Relaxed structures from a DFT study of interstitial P in Bi3SbTe6 (R-3m)

They can include metastable forms and reference structures, such as a clean host or a free molecule. Learned potentials proposed many of the starting structures, and made any amorphous part.

A periodic cell (Bi18PSb6Te36, charge +2, atomic moments summing to 0.6 μB), relaxed in r2SCAN+rVV10 with forces of up to 0.20 eV/Å left:
61
Lattice="-4.3691 -2.5225 -10.4233 8.7383 5.045 -10.4233 0 -15.1351 0" pbc="T T T"
Sb 4.376 -7.367 -19.015
Bi 4.359 -0.034 -18.796
Te 4.386 -9.96 -17.275
Te 2.261 -6.359 -17.091
Te 2.117 1.2 -17.089
Te 4.357 -2.526 -17
P 5.992 -10.959 -15.601
Te -0.005 -5.04 -14.295
Te -0.006 -12.665 -14.245
Te 2.208 -8.804 -14.173
Te 4.363 -5.147 -14.226
Te 2.16 -1.239 -14.224
Te 6.587 -1.24 -14.193
Te 6.392 -8.908 -14.103
Te 4.373 2.515 -14.119
Bi -2.195 -11.297 -12.57
Bi 2.205 -3.813 -12.554
Bi 2.084 -11.351 -12.464
Bi -0.036 -7.534 -12.499
Bi -2.147 -3.795 -12.492
Bi 6.563 -3.83 -12.514
Sb 0.048 0 -12.526
Sb 4.235 -7.53 -12.384
Bi 4.363 -0.089 -12.416
Bi 6.535 3.716 -12.192
Te -2.19 -13.825 -10.541
Te -0.031 -10.062 -10.452
Te 2.174 -6.318 -10.453
Te 6.556 -6.334 -10.453
Te 0.035 -2.545 -10.481
Te 4.305 -10.089 -10.355
Te -2.201 -6.298 -10.442
Te 4.393 -2.59 -10.429
Te -4.358 -2.527 -10.426
Te 2.182 1.248 -10.437
Te 6.547 1.198 -10.377
Bi -2.094 -1.232 -8.594
Bi 0.05 -12.582 -8.389
Bi 6.414 -8.935 -8.443
Bi -2.209 -8.779 -8.362
Sb -0.005 -5.059 -8.42
Bi 4.382 -5.085 -8.372
Bi 2.216 -1.276 -8.426
Sb 4.347 2.467 -8.372
Bi 2.125 -8.811 -8.312
Bi 6.525 -1.288 -8.295
Te -2.083 -3.733 -6.778
Te -2.248 -11.375 -6.742
Te 2.129 -3.825 -6.696
Te 0.029 0.005 -6.732
Te 2.227 -11.386 -6.646
Te 4.339 -7.609 -6.592
Te -0.03 -7.491 -6.62
Te 4.35 0.041 -6.624
Te 0.013 -10.103 -3.863
Te 2.114 -6.244 -3.848
Te 2.265 1.28 -3.792
Te -0.091 -2.566 -3.694
Sb 0 -5.012 -2.11
Bi 0.133 -12.562 -2.019
Te -0.003 -7.546 -0.015
